DFT results

1. loss of one O atom from adsorbed MoO2Br2 to the Mo(110) surface, leaving MoOBr2* and O*, at an oxygen precoverage of 6.2 atoms per nm², periodic surface cell of 1.12 square nanometres: RPBE//rev-vdW-DF2 (remark: the layer rearranges into a higher form than its reference, and a lower one may exist; it may split as it lands) forward activation barrier from the adsorbed reactant 0.45 eV
2. the reaction CH3CNHCH3* → CH3CNHCH2* + H* on Ni/Si-terminated NiSi(111): optB88-vdW//rev-vdW-DF2 (remark: the same calculation in rev-vdW-DF2 missed its lab check) forward activation barrier from the adsorbed reactant 1.70 eV
3. CH3C(CH)OH* dissociation to CH3C(C)OH* + H* at the (111) surface of copper: RPBE//rev-vdW-DF2 forward activation barrier from the adsorbed reactant 1.03 eV
4. reaction Mo(C6H6)2* → Mo(cyclo[CCHCHCHCHCH])(C6H6)* + H* on Si-terminated hexagonal MoSi2(10-11): optB88-vdW//rev-vdW-DF2 (remark: the same calculation in rev-vdW-DF2 missed its lab check) forward activation barrier from the adsorbed reactant 1.24 eV, transition-state energy referenced to the vapour-phase reactant -0.11 eV
5. CH3CHC(O)CCHCHC* dissociation to CH3CC(O)CCHCHC* + H* at the (111) surface of iridium: r2SCAN+rVV10//rev-vdW-DF2 (remark: the same calculation in rev-vdW-DF2 missed its lab check) forward activation barrier from the adsorbed reactant 0.55 eV
6. *Ru(C2H5) → *Ru + *C2H5 on Ru(10-11): RPBE//rev-vdW-DF2 (remark: an earlier saddle may be higher) forward activation barrier from the adsorbed reactant 0.85 eV
7. the reaction CCHCHC* → CHCHC* + C* on Si-terminated C54-TiSi2(111): RPBE//rev-vdW-DF2 (remark: the surface itself rearranges; a much lower path may exist) forward activation barrier from the adsorbed reactant 1.32 eV
8. elementary step cyclo[CH2CH2CH2CHCH]* → cyclo[CH2CH2CHCHCH]* + H* over Si-terminated RhSi(011) (MnP structure, lattice parameters b < a < c): r2SCAN+rVV10//rev-vdW-DF2 (remark: the same calculation in rev-vdW-DF2 missed its lab check) forward activation barrier from the adsorbed reactant 0.71 eV, transition-state energy referenced to the vapour-phase reactant -0.51 eV